C on Si's site next to S on Si's site in diamond cubic Si (space group Fd-3m) (charge +1, spin 1/2, about C3v symmetry, nucleus: Si with 4 Si at 2.35 to 2.37 Å, 3.37 Å from the atom with the most spin, mean of 3 alike) was studied in HSE06 (remark: sensitive to the k-mesh; rough, as it's sensitive to the k-mesh; the isotropic part lacks core polarization), where its isotropic hyperfine constant a(²⁹Si) equals -34.0 MHz and its ²⁹Si dipolar hyperfine coupling T (A∥ = a_iso + 2T) equals -6.30 MHz.
Within DD-PBE0 on HSE06 geometries, the complex formed by an O interstitial defect and substitutional As on the Si site in 4H-SiC (4H polytype, charge 0, spin 1/2, on the quasi-cubic site of Si, about C1 symmetry, nucleus: Si with 4 C at 1.88 to 1.89 Å, 2.73 Å from the atom with the most spin) (remark: this charge is never the stable one; probably depends on the cell's size; rough, as it's sensitive to the k-mesh; the isotropic part lacks core polarization) is found to have an isotropic hyperfine constant a(²⁹Si) of -27.0 MHz and a ²⁹Si dipolar hyperfine coupling T (A∥ = a_iso + 2T) of -1.80 MHz.